First-principles data

Q: What does PBE give for an atomically thin sheet of GeSe (germanium selenide)?
A: The wavenumber of the lowest-lying optical phonon at the Brillouin zone centre (negative if imaginary) is 71.71 1/cm.